## a-SiO2 surface model carrying 1.4 free OH per square nanometre, one impact of a neutral 15 eV Ar atom, incident along the normal, aimed at a point 0.1 Å from the highest Si atom, on a line that passes 1.28 Å from O at the top and 1.96 Å from H 0.1 Å above the top, slab at 0 K, depths below the host's highest atom, negative above it
r2SCAN molecular dynamics results
remark: one trajectory, not a mean; a learned potential made the glass
gain in potential energy (at 64.3 fs): 6.22 eV
gain in potential energy (at 82.3 fs): 6.35 eV
gain in potential energy (at 100.3 fs): 7.03 eV
gain in potential energy (at 118.3 fs): 6.17 eV
gain in potential energy (at 158.8 fs): 7.06 eV

## bare (-111)-oriented monoclinic HfO2 surface, one impact of a neutral 75 eV Ar atom, incident along the normal, aimed at a point 0.1 Å from the highest Hf atom, on a line that passes 1.69 Å from O at the top and 0.10 Å from Hf 0.9 Å below the top, slab at 0 K, depths below the host's highest atom, negative above it
r2SCAN molecular dynamics results
remark: the pseudopotentials make the closest collision's repulsion too high; one trajectory, not a mean
gain in potential energy (at 0.7 fs): -0.02 eV
gain in potential energy (at 4.1 fs): -0.03 eV
gain in potential energy (at 7.5 fs): 0.06 eV
gain in potential energy (at 10.9 fs): 0.99 eV
gain in potential energy (at 14.4 fs): 8.75 eV
gain in potential energy (at 19.3 fs): 62.11 eV

## bare Mo(110), recoil ejection of Mo from the surface, kick along the outward normal to the Mo atom, which has 10 Mo-Mo bonds to the surface and is outermost, 0.84 nm² cell at 0 K, one trajectory after a recoil of 8.041 eV
r2SCAN molecular dynamics results
gain in potential energy (at 14.4 fs): 0.99 eV
gain in potential energy (at 26.79 fs): 2.09 eV
gain in potential energy (at 43.26 fs): 3.33 eV
gain in potential energy (at 62.05 fs): 4.45 eV
gain in potential energy (at 80.08 fs): 5.36 eV
gain in potential energy (at 105.96 fs): 6.30 eV

## Cl-modified (100) Si (2×1 reconstruction, starting termination of one H per dimer atom, 0.8 Cl-for-H substitutions per nm²), recoil ejection of SiCl from the surface, one run with SiCl recoiling as a unit at an initial 9.692 eV along the outward normal, bound to the surface by 3 Si–Si bonds, its Si starting 1.94 Å below the uppermost atom, 1.18 nm² supercell at 0 K
r2SCAN molecular dynamics results
gain in potential energy (at 116.77 fs): 7.48 eV
gain in potential energy (at 149.77 fs): 7.81 eV